transition-state theory on optB88-vdW//r2SCAN+rVV10 run on amorphous MoO3 with 4.1 OH/nm² (model of the native oxide on Mo), MoCl5 adsorbed on a full inhibitor layer of butylphosphonic acid (bound by BuPO3H2 + OH* → PC4H10O3* + H2O; 3.4 per nm²), less one molecule per cell,, 1.46 nm² periodic slab, gas held at 10 Pa (remark: not checked against measurements; one patch of a glass that a learned potential made; the reference layer relaxed to a lower form; with estimated vibrations) finished: log10(θ) at adsorption-desorption equilibrium for the intact molecule, 400 °C, reactions ignored = -5.3
transition-state theory on optB88-vdW//r2SCAN+rVV10 run on a-Al2O3 with 7.2 F/nm², reaction Ru(dmbd)(CO)3 → Ru(dmbd)(CO)2* + CO (Ru(dmbd)(CO)3 = tricarbonyl(2,3-dimethylbutadiene)ruthenium), 1.11 nm² periodic slab, gas held at 10 Pa (remark: not checked against measurements; one patch of a glass that a learned potential made; the slab has a lower form) finished: E_A (Arrhenius) for volatile product desorption at 250 °C = 0.13 eV, decadic logarithm of the rate constant for release of the gaseous product from the surface in s⁻¹ at 250 °C = 12.6
transition-state theory on rev-vdW-DF2//r2SCAN+rVV10 run on bare (110) face of tungsten, reaction HfCpCl3 → C5H4Cl3Hf* + H* (by C-H scission; HfCpCl3 = trichloro(cyclopentadienyl)hafnium) at a full inhibitor layer of butanethiol (bound by BuSH → C4H9S* + ½ H2; 6.1 per nm²), 1.48 nm² periodic slab, gas held at 10 Pa (remark: not checked against measurements; from a constrained structure, not a true saddle; the inhibitors move aside, over an unknown barrier; with estimated vibrations) finished: base-10 logarithm of the unimolecular rate constant from the adsorbed state in s⁻¹ at 250 °C = -39.2
r2SCAN+rVV10 run on bare (0001) face of ruthenium, reaction Ru(tmm)(CO)3 → Ru(tmm)(CO)2* + CO* (Ru(tmm)(CO)3 = tricarbonyl(trimethylenemethane)ruthenium) at a full inhibitor layer of benzoic acid (bound by PhCOOH → C7H5O2* + ½ H2; 1.9 per nm²), supercell area of 1.57 nm² (remark: not checked against measurements; the inhibitors move aside, over an unknown barrier) finished: reaction energy from the separated reactants to the adsorbed products = -0.88 eV
transition-state theory on rev-vdW-DF2//r2SCAN+rVV10 run on amorphous SiO2 with 4.1 OH per 100 Å² of surface, HfCl4 adsorbed on a full inhibitor layer of (dimethylamino)dimethyl(3,3,3-trifluoropropyl)silane (bound by SiMe2(C2H4CF3)(NMe2) + H* → SiC5H10F3* + C2H7N; 2.1 per nm²), 1.45 nm² periodic slab, gas held at 10 Pa (remark: not checked against measurements; one patch of a glass that a learned potential made; the slab has a lower form; with estimated vibrations) finished: log10(θ) at adsorption-desorption equilibrium for the intact molecule, 250 °C, reactions ignored = -9.3
r2SCAN+rVV10 run on MoO2(acac)2-exposed amorphous TiO2 (4.1 OH·nm⁻²) carrying O-MoO2(acac)* from reaction with O-H*, with Hacac released, reaction MoO2(acac)* + H2 → (MoO2(acac)·H2)* (with its H-H bond parted), supercell area of 1.46 nm² (remark: not checked against measurements; one patch of a glass that a learned potential made; the precursor's own reaction is doubtful) finished: activation barrier from the adsorbed state = 2.10 eV, transition-state energy relative to the separated reactants = 1.97 eV
transition-state theory on rev-vdW-DF2//r2SCAN+rVV10 run on bare (111) face of copper, reaction Cu(hfac)2 → Cu(hfac)* + hfac* (Cu(hfac)2 = bis(hexafluoroacetylacetonato)copper) at a full inhibitor layer of butanethiol (bound by BuSH → C4H9S* + ½ H2; 6.1 per nm²), 1.48 nm² periodic slab, gas held at 10 Pa (remark: not checked against measurements; a surface atom is drawn up, over an unknown barrier; from a constrained structure, not a true saddle; the product can fall back, so it assumes a further step that takes 1 s; with estimated vibrations) finished: log10 of the site-normalised net rate (s⁻¹) at 150 °C, parallel reactions not considered = -23.7, log10 of the site-normalised net rate (s⁻¹) at 250 °C, parallel reactions not considered = -21.8, log10 of the site-normalised net rate (s⁻¹) at 350 °C, parallel reactions not considered = -20.5
optB88-vdW//r2SCAN+rVV10 run on clean (100)-oriented TiN surface, reaction [C2H5S2]* + Ru(tmm)(CO)3 → [C2H5S2]Ru(tmm)(CO)2* + CO (Ru(tmm)(CO)3 = tricarbonyl(trimethylenemethane)ruthenium) at a full inhibitor layer of 1,2-ethanedithiol (bound by ethanedithiol → C2H5S2* + ½ H2; 3.4 per nm²), less one molecule per cell,, supercell area of 1.78 nm² (remark: not checked against measurements; other bonds change too; the reference layer relaxed to a lower form) finished: reaction energy from the separated reactants to the adsorbed products = -0.30 eV, reaction energy from the separated reactants to the separated products = -0.04 eV
optB88-vdW//r2SCAN+rVV10 run on hydroxylated monoclinic HfO2(-111), with 2.3 terminal OH and 2.3 bridging OH per nm², reaction Hf(NMe2)4 → Hf(NMe2)3* + NMe2* (Hf(NMe2)4 = tetrakis(dimethylamido)hafnium) at a full inhibitor layer of aniline (bound by aniline + OH* → C6H6N* + H2O; 4.6 per nm²), less one molecule per cell,, 1.31 nm² cell (remark: not checked against measurements; from a constrained structure, not a true saddle) finished: transition-state energy relative to the separated reactants = 3.34 eV, activation barrier from the adsorbed state = 4.29 eV, shift of the transition-state energy by the inhibitor, inhibited less uninhibited surface, each at its best site = 5.43 eV
transition-state theory on optB88-vdW//r2SCAN+rVV10 run on 2×1-reconstructed Si(100) with both atoms of each dimer terminated by one H apiece, reaction Si-H* + Hf(MeCp)2Me(OMe) → Si-OMe* + HfH(MeCp)2Me (Hf(MeCp)2Me(OMe) = methoxo(methyl)bis(methylcyclopentadienyl)hafnium), 1.18 nm² periodic slab, gas held at 10 Pa (remark: r2SCAN+rVV10 missed its lab check on sticking probabilities; a higher saddle may lie on the way; an unconfirmed saddle; from a constrained structure, not a true saddle) finished: base-10 logarithm of the unimolecular rate constant from the adsorbed state in s⁻¹ at 250 °C = -3.4
transition-state theory on optB88-vdW//r2SCAN+rVV10 run on bare NiSi(010), in the setting Pnma, whose b is the shortest axis, bis(ethylcyclopentadienyl)ruthenium adsorbed on a full inhibitor layer of butanethiol (bound by BuSH → C4H9S* + H*; 4.4 per nm²), less one molecule per cell,, 1.13 nm² cell, gas at 10 Pa (remark: not checked against measurements; a better pose may have been missed; the reference layer relaxed to a lower form; the slab has a lower form; with estimated vibrations) finished: log10(θ) at adsorption-desorption equilibrium for the intact molecule, 250 °C, reactions ignored = -7.0
rev-vdW-DF2//r2SCAN+rVV10 run on disordered RuO2 layer on Ru(0001), with 3.8 OH per nm² (a model of ruthenium's native oxide), reaction Ru(EtCp)2 → C14H17Ru* + H* (by C-H scission, and then H2O leaves to the gas; Ru(EtCp)2 = bis(ethylcyclopentadienyl)ruthenium) at a full inhibitor layer of pyridine (bound by pyridine → pyridine*; 1.9 per nm²), less one molecule per cell,, 1.57 nm² cell (remark: not checked against measurements; a higher saddle may lie on the way; an unconfirmed saddle; its electronic state is in doubt; one patch of a glass that a learned potential made) finished: transition-state energy relative to the separated reactants = 0.14 eV, activation barrier from the adsorbed state = 1.37 eV, shift of the transition-state energy by the inhibitor, inhibited less uninhibited surface, each at its best site = 0.33 eV
transition-state theory on ωB97M-V//r2SCAN+rVV10 (no better than guessing on published processes) run on Si(100)-(2×1), with one OH and one H on each dimer, and every OH on the same side of the row versus amorphous SiO2 with 4.1 OH per nm², initial uptake of tricarbonyl(trimethylenemethane)ruthenium with no inhibitor, precursor at 10 Pa (remark: r2SCAN+rVV10 missed its lab check on sticking probabilities; first steps on ideal surfaces, not a film's selectivity; one patch of a glass that a learned potential made; the reference surface relaxed to a lower form; the slab has a lower form; this approach missed its lab check on selectivity) finished: log10 of the adsorption rate ratio hydroxylated Si/SiO2 at 150 °C = -6.7, log10 of the adsorption rate ratio hydroxylated Si/SiO2 at 250 °C = -5.3
transition-state theory on optB88-vdW//r2SCAN+rVV10 run on amorphous WO3 with 4.1 OH per nm² (a model of tungsten's native oxide), carrying the product of O-H* + Ru(EtCp)(NC4H4) → O-Ru(EtCp)* + pyrrole, reaction Ru(EtCp)* + H2 → RuH(EtCp)* + H* (with that H on an atom that held the fragment), 1.46 nm² periodic slab, gas held at 10 Pa (remark: not checked against measurements; includes a rearrangement of the surface; one patch of a glass that a learned potential made; the product can fall back, so it assumes a further step that takes 1 s; the reference surface relaxed to a lower form) finished: log10 of the site-normalised net rate (s⁻¹) at 150 °C, parallel reactions not considered = -17.4, log10 of the site-normalised net rate (s⁻¹) at 250 °C, parallel reactions not considered = -16.0, log10 of the site-normalised net rate (s⁻¹) at 350 °C, parallel reactions not considered = -15.1, log10 of the site-normalised net rate (s⁻¹) at 450 °C, parallel reactions not considered = -14.4
HSE06-D3(BJ)//r2SCAN+rVV10 run on OH-terminated hexagonal La2O3(0001) at a coverage of 10.0 OH nm⁻², reaction [C4H9S]* + Hf(NMe2)4 → NMe2* + [C4H9S]Hf(NMe2)3 (Hf(NMe2)4 = tetrakis(dimethylamido)hafnium) at a full inhibitor layer of butanethiol (bound by BuSH + OH* → C4H9S* + H2O; 5.8 per nm²), less one molecule per cell,, supercell area of 1.20 nm² (remark: not checked against measurements; from a constrained structure, not a true saddle; other bonds change too; the slab has a lower form; the surface has many forms, and lower ones may exist) finished: transition-state energy relative to the separated reactants = 3.51 eV, activation barrier from the adsorbed state = 4.25 eV